DFT results

DFT-PBE run on wurtzite InP (P63mc), Ge substituting for P, 25% Ge (remark: doubtful) finished: M_tot per cell = 0.182 μB, largest atomic spin magnetic moment = 0.064 μB
MS2 run on CrBO3 (R-3c), P substituting for O, 1 in 24 finished: M_tot per cell = 23 μB, largest atomic spin magnetic moment = 2.865 μB
DFT-PBE run on Al1 In5 N6 (R3), neutral missing N atom (v_{N}) (site 4 of 4), calculated in a cell of 24 atoms (remark: doubtful) finished: M_tot per cell = 0.119 μB, largest atomic spin magnetic moment = 0.028 μB
RPBE run on rhombohedral double perovskite Ba2BiTaO6, Ag at the Ba position (Ag_{Ba}), site fraction 1/6 (remark: doubtful: the moment doesn't fit the electron count, so bands are partly filled on this k-mesh) finished: M_tot per cell = 0.550 μB, largest atomic spin magnetic moment = 0.046 μB
DFT-PBEsol run on wurtzite MgTe (P63mc), As substituting for Te, 1 in 18 (remark: doubtful) finished: M_tot per cell = 0.257 μB, largest atomic spin magnetic moment = 0.054 μB
DFT-PBEsol run on cristobalite silicon(IV) oxide (P4_12_12), Bi at the Si position (Bi_{Si}), site fraction 1/8 finished: M_tot per cell = 1 μB, largest atomic spin magnetic moment = 0.177 μB
DFT-PBE run on beta-trisilicon tetranitride (P6_3/m), C at the N position (C_{N}) (site 1 of 2), site fraction 1/16 finished: M_tot per cell = 1 μB, largest atomic spin magnetic moment = 0.226 μB
DFT-r2SCAN run on wulfenite (lead molybdenum oxide) (I4_1/a), Ta at the Mo position (Ta_{Mo}), site fraction 1/4 (remark: doubtful: the moment doesn't fit the electron count, so bands are partly filled on this k-mesh) finished: M_tot per cell = 0.689 μB, largest atomic spin magnetic moment = 0.065 μB
DFT-PBE run on Ba2 O6 Sn1 Ti1 (P4mm), N at the O position (N_{O}) (next to 2 Sn), site fraction 1/24 finished: M_tot per cell = 1 μB
WC run on ordered Ga0.75Al0.25As (P-42m), Fe at the Ga position (Fe_{Ga}) (site 2 of 2), (001)-oriented, in-plane biaxial strain of -1.2%, 1 of 12 sites doped (remark: doubtful: the moment doesn't fit the electron count, so bands are partly filled on this k-mesh) finished: M_tot per cell = 3.889 μB, largest atomic spin magnetic moment = 2.861 μB
DFT-PBEsol run on GeSiO4 (Cmmm), B substituting for Si, 1 in 4 (remark: doubtful) finished: M_tot per cell = 0.001 μB, largest atomic spin magnetic moment = 0.000 μB
DFT-PBE run on L12 Fe3Pd, neutral N in an interstitial position (N_{i}), calculated in a cell of 32 atoms (remark: doubtful) finished: M_tot per cell = 65.24 μB
DFT-PBEsol run on ordered Ga0.5Al0.5N (P3m1), Si at the Al position (Si_{Al}) (site 3 of 3), Si doping level: 16.7% (remark: doubtful) finished: M_tot per cell = 0.152 μB, largest atomic spin magnetic moment = 0.032 μB
DFT-PBEsol run on Cs2ClBr (P4/mmm), neutral Cl vacancy, under +1.2% of biaxial strain in the (001) plane, 32-atom cell finished: M_tot per cell = 1 μB, largest atomic spin magnetic moment = 0.017 μB
PW91 run on As1 Cu1 K2 (Cmcm), neutral missing As atom (v_{As}), calculated in a cell of 32 atoms (remark: doubtful: the moment doesn't fit the electron count, so bands are partly filled on this k-mesh) finished: M_tot per cell = 0.816 μB, largest atomic spin magnetic moment = 0.081 μB
DFT-PBEsol run on Mg1 O3 Zn2 (Cm), Cu at the Mg position (Cu_{Mg}) (site 1 of 2), site fraction 1/6 finished: M_tot per cell = 1 μB, largest atomic spin magnetic moment = 0.569 μB
DFT-PBE run on Ba3 O9 Sn2 Zr1 (P4/mmm), K at the Ba position (K_{Ba}) (site 1 of 2), site fraction 1/6 (remark: doubtful) finished: M_tot per cell = 0.408 μB, largest atomic spin magnetic moment = 0.029 μB
DFT-PBE run on pyrophanite (MnTiO3) (R-3), In substituting for Ti, 1 in 8 finished: M_tot per cell = 1 μB, largest atomic spin magnetic moment = 4.315 μB
DFT-r2SCAN run on zinc-blende scandium(III) nitride, neutral missing N atom (v_{N}), calculated in a cell of 32 atoms finished: M_tot per cell = 0.999 μB, largest atomic spin magnetic moment = 0.042 μB
DFT-PBEsol run on Al3 Ga4 Sb7 (R3m), neutral Sb on the Ga site (Sb_{Ga}) (site 4 of 4), calculated in a cell of 42 atoms (remark: doubtful: it relaxed to a cell whose proportions differ from the given one's by over 8%) finished: M_tot per cell = 0.303 μB, largest atomic spin magnetic moment = 0.024 μB
DFT-PBEsol run on MgHfTa2O8 (P2), neutral Li interstitial, 24-atom cell (remark: doubtful: the moment doesn't fit the electron count, so bands are partly filled on this k-mesh) finished: M_tot per cell = 0.748 μB, largest atomic spin magnetic moment = 0.155 μB
DFT-PBEsol run on Al1 B1 N2 (P3m1), neutral missing N atom (v_{N}) (next to 1 Al and 3 B), biaxial ε_∥ = -1% on (0001), 36 atoms/cell (remark: doubtful: the moment doesn't fit the electron count, so bands are partly filled on this k-mesh) finished: M_tot per cell = 0.778 μB, largest atomic spin magnetic moment = 0.042 μB
DFT-PBE run on Cr2 Ge1 Se6 Si1, neutral missing Cr atom (v_{Cr}) in a sheet, calculated in a cell of 30 atoms (remark: doubtful: the moment doesn't fit the electron count, so bands are partly filled on this k-mesh) finished: M_tot per cell = 13 μB, largest atomic spin magnetic moment = 2.820 μB
LAK run on Ba2 Lu1 Nb1 O6 (Fm-3m), neutral missing O atom (v_{O}), calculated in a cell of 30 atoms (remark: doubtful) finished: M_tot per cell = 0.164 μB, largest atomic spin magnetic moment = 0.033 μB
DFT-PBEsol run on Na2Mn3O7 (P-1), N substituting for O (site 5 of 7), 1 in 14 finished: M_tot per cell = 17 μB, largest atomic spin magnetic moment = 2.358 μB
DFT (LDA) run on lithium chloride (Immm), Zn at the Li position (Zn_{Li}), (110)-oriented, in-plane biaxial strain of +1.5%, 1 of 27 sites doped finished: M_tot per cell = 0.994 μB, largest atomic spin magnetic moment = 0.384 μB
DFT-PBEsol run on ordered Cd0.5Zn0.5O (P3m1), Cu at the Zn position (Cu_{Zn}), (0001) biaxial strain ε_∥ = -0.75% (ordered-cell indexing), 1 of 9 sublattice sites finished: M_tot per cell = 1.074 μB, largest atomic spin magnetic moment = 0.575 μB
HSEsol run on Ba2 O6 Sc1 Ta1 (Amm2), Cl at the O position (Cl_{O}) (next to 2 Ta), site fraction 1/18 (remark: doubtful) finished: M_tot per cell = 0.000 μB, largest atomic spin magnetic moment = 0.000 μB
DFT-PBE run on Nb1 O5 Ta1 (Pmm2), Zr at the Ta position (Zr_{Ta}) (7-fold site), site fraction 1/4 (remark: doubtful) finished: M_tot per cell = 0.064 μB, largest atomic spin magnetic moment = 0.007 μB
MS2 run on Al2 Ga1 N3 (P-3m1), neutral N self-interstitial (N_{i}), calculated in a cell of 24 atoms finished: M_tot per cell = 1 μB, largest atomic spin magnetic moment = 0.118 μB
DFT-PBEsol run on ordered In0.5Ga0.5P (P3m1), Ru at the Ga position (Ru_{Ga}) (site 1 of 3), site fraction 1/9 (remark: doubtful) finished: M_tot per cell = 0.333 μB, largest atomic spin magnetic moment = 0.151 μB
PBE+D3(BJ) run on Bi2SO5 (Aem2), neutral Bi vacancy (5-fold site), 32-atom cell (remark: doubtful: the moment doesn't fit the electron count, so bands are partly filled on this k-mesh) finished: M_tot per cell = 1.116 μB, largest atomic spin magnetic moment = 0.131 μB